[Stillinger-Weber (force field)] Hg3Zn2Se5 (Cm), +2% uniaxial strain along [100]: strain energy E_s = 2.045 meV/atom, uniaxial stress (tension positive) = 1.294 GPa
[PET-OMat-S (machine-learned potential)] In1 La1 S2 (R-3m, rhombohedral), +3% biaxial (0001) strain at constant perpendicular cell length: strain energy E_s = 15.04 meV/atom, average in-plane normal stress (+ tensile, − compressive) = 2.622 GPa
[PET-OMAD-S+D3(BJ) (machine-learned potential)] Be1 Se2 Te1 Zn2 (P3m1, trigonal), biaxial ε_∥ = +2.25%, (10-10) plane: strain energy E_s = 7.999 meV/atom, average in-plane normal stress (+ tensile, − compressive) = 2.587 GPa
[r2SCAN] Pb5 Se6 Sn1 (P-3m1, trigonal), +3% uniaxial strain parallel to [0001]: strain energy E_s = 4.086 meV/atom, uniaxial stress (tension positive) = 1.554 GPa
[rigid-ion Morse (force field)] Ni1 O1 (R-3m, rhombohedral), -0.75% uniaxial strain parallel to [1-100]: strain energy E_s = 0.493 meV/atom, uniaxial stress (tension positive) = -2.257 GPa
[SevenNet-0 (machine-learned potential)] Co2 Mn1 Pb1 (Fm-3m, cubic), +1.5% uniaxial strain parallel to [001]: strain energy E_s = 0.496 meV/atom, uniaxial stress (tension positive) = 0.734 GPa
[PET-OMat-S (machine-learned potential)] YAP (YAlO3), biaxial ε_∥ = +3%, (100) plane: strain energy E_s = 20.40 meV/atom, average in-plane normal stress (+ tensile, − compressive) = 10.07 GPa
[MACE-MPA-0+D3(BJ) (machine-learned potential)] Mo3 S1 Se5 (Cm, monoclinic), biaxial ε_∥ = +1.5%, (001) plane: strain energy E_s = 3.745 meV/atom, average in-plane normal stress (+ tensile, − compressive) = 1.946 GPa
[N12] As1 Ga1 In5 Sb5 (P3m1, trigonal), biaxial ε_∥ = +1.5%, (0001) plane: strain energy E_s = 3.850 meV/atom, average in-plane normal stress (+ tensile, − compressive) = 1.222 GPa
[PET-OMat-S (machine-learned potential)] B1 Ga2 In3 Sb6 (P3m1, trigonal), biaxial ε_∥ = -2%, (11-20) plane: strain energy E_s = 6.612 meV/atom, average in-plane normal stress (+ tensile, − compressive) = -1.713 GPa
[r²SCAN+D3(BJ)] rhombohedral As2Te3, biaxial ε_∥ = +1.5%, (0001) plane: strain energy E_s = 3.462 meV/atom, average in-plane normal stress (+ tensile, − compressive) = 1.298 GPa
[PBEsol] rhombohedral LaAlO3 (R-3c, rhombohedral), [1-100]–[11-20] shear strain: +3.6%: strain energy E_s = 4.345 meV/atom, shear stress = 4.073 GPa
[SevenNet-l3i5 (machine-learned potential)] ordered Rb0.5Na0.5PbSb0.25As0.75 (Cm, monoclinic), +2% biaxial (001) strain at constant perpendicular cell length: strain energy E_s = 3.483 meV/atom, average in-plane normal stress (+ tensile, − compressive) = 0.742 GPa
[SevenNet-l3i5 (machine-learned potential)] Al4 Cu5 Pt1 (P3m1, trigonal), -3.6% biaxial (0001) strain at constant perpendicular cell length: strain energy E_s = 42.04 meV/atom, average in-plane normal stress (+ tensile, − compressive) = -15.13 GPa
[CHGNet 0.3.0 (machine-learned potential)] Cs1 O4 Rb2 Rh1 (I-4m2, tetragonal), -2% uniaxial strain parallel to [001]: strain energy E_s = 0.586 meV/atom, uniaxial stress (tension positive) = -0.366 GPa
[Stillinger-Weber (force field)] ZnTe (F-43m), +1.2% shear strain between [110] and [001]: strain energy E_s = 0.291 meV/atom, shear stress = 0.254 GPa
[r2SCAN] rocksalt GaN (Fm-3m, cubic), biaxial ε_∥ = +0.75%, (110) plane: strain energy E_s = 1.856 meV/atom, average in-plane normal stress (+ tensile, − compressive) = 4.185 GPa
[PET-OMat-S (machine-learned potential)] Ca2ZrSnS6 (P21/c), -0.8% biaxial strain in the (001) plane: strain energy E_s = 1.104 meV/atom, average in-plane normal stress (+ tensile, − compressive) = -0.974 GPa
[r2SCAN] Bi3 O16 Sb1 V4 (P2, monoclinic), biaxial ε_∥ = -0.8%, (100) plane: strain energy E_s = 0.901 meV/atom, average in-plane normal stress (+ tensile, − compressive) = -1.048 GPa
[r2SCAN] tetragonal beta-Bi2O3, biaxial ε_∥ = -1%, (001) plane: strain energy E_s = 1.300 meV/atom, average in-plane normal stress (+ tensile, − compressive) = -0.903 GPa
[MACE-MPA-0+D3(BJ) (machine-learned potential)] Ga2 Hf1 Mg1 O6 (R3, rhombohedral), +3% uniaxial strain parallel to [0001]: strain energy E_s = 6.184 meV/atom, uniaxial stress (tension positive) = 6.299 GPa
[PET-MAD-S 1.6 (machine-learned potential)] Ag1 Cu1 In6 Ni4 (P2/m, monoclinic), uniaxial [100] strain of +2.4%, laterally clamped: strain energy E_s = 5.086 meV/atom, uniaxial stress (tension positive) = 3.617 GPa
[r2SCAN] Al16 Cu1 Rh1 Ru6 (C2/m, monoclinic), biaxial ε_∥ = +3%, (001) plane (remark: doubtful): strain energy E_s = 19.76 meV/atom
[rigid-ion Morse (force field)] antiferrodistortive SrTiO3, biaxial ε_∥ = +1.5%, (110) plane (remark: doubtful): strain energy E_s = 4.135 meV/atom, average in-plane normal stress (+ tensile, − compressive) = 3.576 GPa
[SevenNet-l3i5 (machine-learned potential)] ordered InBr0.8I0.2 (C2/m, monoclinic), [001]–[010] shear strain: +2.4%: strain energy E_s = 0.505 meV/atom, shear stress = 0.170 GPa
[PBEsol] Bi1 O2 (C2/c, monoclinic), biaxial ε_∥ = +3%, (100) plane (remark: doubtful: two programs disagree under PBEsol): strain energy E_s = 12.33 meV/atom
[PET-OMat-S (machine-learned potential)] Hf2FeCo6 (C2/m), +1% biaxial strain in the (010) plane: strain energy E_s = 1.975 meV/atom, average in-plane normal stress (+ tensile, − compressive) = 2.441 GPa
[EAM (force field)] Co6 Mo7 (R-3m, rhombohedral), +3% uniaxial strain parallel to [1-100]: strain energy E_s = 9.317 meV/atom, uniaxial stress (tension positive) = 7.138 GPa
[MACE-MPA-0 (machine-learned potential)] Co1 Ge1 Ni1 Si1 (Pm, monoclinic), biaxial ε_∥ = -1%, (001) plane: strain energy E_s = 1.956 meV/atom, average in-plane normal stress (+ tensile, − compressive) = -2.504 GPa
[PBEsol] Cd2Hg2ZnSe5 (I-4m2), +1% uniaxial strain along [001]: strain energy E_s = 0.189 meV/atom, uniaxial stress (tension positive) = 0.273 GPa
[MACE-MPA-0 (machine-learned potential)] 2H-Ge, [0001]–[1-100] shear strain: +3%: strain energy E_s = 2.731 meV/atom, shear stress = 1.227 GPa
[PBEsol] hexagonal WO3 (P6/mmm, hexagonal), +2% biaxial (11-20) strain at constant perpendicular cell length: strain energy E_s = 17.95 meV/atom, average in-plane normal stress (+ tensile, − compressive) = 9.517 GPa